Calculated properties

With r2SCAN+D3(BJ), we obtain for BrFIIn (R3m) (remark: without LO-TO splitting) a highest phonon wavenumber at q = 0 (without LO–TO splitting) of 273 cm-1. Calculations on Al2GaP3 (Pmn2_1) with DFT (r2SCAN) (remark: without LO-TO splitting) yield a highest phonon wavenumber at q = 0 (without LO–TO splitting) of 459 cm-1. With DFT (r2SCAN), we obtain for Al3Hf2Pd (R-3m) (remark: without LO-TO splitting) a highest phonon wavenumber at q = 0 (without LO–TO splitting) of 476 cm-1. With hybrid DFT (HSE06), we obtain for B2FeRe (Amm2) (at the lattice parameters of MnFeB2) (remark: doubtful; without LO-TO splitting) a highest phonon wavenumber at q = 0 (without LO–TO splitting) of 841 cm-1. With DFT (r2SCAN), we obtain for In2Ga2AlAs5 (I-4m2) (+0.8% biaxial strain in the (001) plane) (remark: without LO-TO splitting) a highest phonon wavenumber at q = 0 (without LO–TO splitting) of 361 cm-1. With DFT (r2SCAN), we obtain for Ca3YLu2Rh6 (Cmmm) (remark: without LO-TO splitting) a highest phonon wavenumber at q = 0 (without LO–TO splitting) of 241 cm-1. Calculations on CoPTi2 (Amm2) with SevenNet-0 (machine-learned potential) (remark: without LO-TO splitting) yield a highest phonon wavenumber at q = 0 (without LO–TO splitting) of 340 cm-1. Calculations on GeMgO8P2 (C2/m) with DFT (r2SCAN) (remark: without LO-TO splitting) yield a highest phonon wavenumber at q = 0 (without LO–TO splitting) of 1251 cm-1. With rVV10, we obtain for ClISe (P1) (remark: without LO-TO splitting) a highest phonon wavenumber at q = 0 (without LO–TO splitting) of 313 cm-1. Calculations on Au2CrO2 (P-3m1) (under biaxial strain of +1% in the (0001) plane, other dimensions fixed) with CHGNet 0.3.0 (machine-learned potential) (remark: without LO-TO splitting) yield a highest phonon wavenumber at q = 0 (without LO–TO splitting) of 404 cm-1. Calculations on B19 IrMo (Pmma) (under biaxial strain of +2% in the (001) plane, other dimensions fixed) with vdW-DF2 (remark: doubtful: differences from other cells or methods may come from unequal k-meshes, smearings or other settings; without LO-TO splitting) yield a highest phonon wavenumber at q = 0 (without LO–TO splitting) of 182 cm-1. With DFT (PBEsol), we obtain for MnNi (Cmmm) (remark: doubtful; without LO-TO splitting) a highest phonon wavenumber at q = 0 (without LO–TO splitting) of 278 cm-1. With PET-OMAD-S+D3(BJ) (machine-learned potential), we obtain for Mo3S3Se2Te (P3m1) (+1.6% uniaxial strain along [1-100]) (remark: without LO-TO splitting) a highest phonon wavenumber at q = 0 (without LO–TO splitting) of 438 cm-1. With DFT-LDA, we obtain for β-AuTi3 (Pm-3n) (remark: without LO-TO splitting) a highest phonon wavenumber at q = 0 (without LO–TO splitting) of 312 cm-1. With vdW-DF2, we obtain for AlCl3 (R-3) (at 3 gigapascals) (remark: without LO-TO splitting) a highest phonon wavenumber at q = 0 (without LO–TO splitting) of 418 cm-1. With MACE-MPA-0 (machine-learned potential), we obtain for C2Fe2Sr (I4/mmm) (remark: without LO-TO splitting) a highest phonon wavenumber at q = 0 (without LO–TO splitting) of 584 cm-1. With DFT (PBEsol), we obtain for Ag2Au4Y (I4/mmm) (remark: without LO-TO splitting) a highest phonon wavenumber at q = 0 (without LO–TO splitting) of 233 cm-1. Calculations on Au2Ba2CoO2Se2 (I4/mmm) (at the lattice parameters of Ba2Ag2CoO2Se2) with DFT (r2SCAN) (remark: doubtful: a control may not isolate what it is meant to, or may not be quite as described; without LO-TO splitting) yield a highest phonon wavenumber at q = 0 (without LO–TO splitting) of 364 cm-1. Calculations on Ga3BAsSb2P (Pm) with PET-OMAD-S (machine-learned potential) (remark: without LO-TO splitting) yield a highest phonon wavenumber at q = 0 (without LO–TO splitting) of 644 cm-1. With hybrid DFT (HSE06), we obtain for Ir3NbSi4 (R3) (remark: without LO-TO splitting) a highest phonon wavenumber at q = 0 (without LO–TO splitting) of 464 cm-1. With DFT (PBEsol), we obtain for LuMgNS (P4/mmm) (remark: without LO-TO splitting) a highest phonon wavenumber at q = 0 (without LO–TO splitting) of 415 cm-1. Calculations on In2NbO8Ta (P2) with DFT (r2SCAN) (remark: without LO-TO splitting) yield a highest phonon wavenumber at q = 0 (without LO–TO splitting) of 815 cm-1. Calculations on AlF6Ni (R-3) with DFT (r2SCAN) (remark: without LO-TO splitting) yield a highest phonon wavenumber at q = 0 (without LO–TO splitting) of 648 cm-1. Calculations on Au5Pt (Cmmm) (-2.4% (100) biaxial strain) with DFT (r2SCAN) (remark: without LO-TO splitting) yield a highest phonon wavenumber at q = 0 (without LO–TO splitting) of 162 cm-1.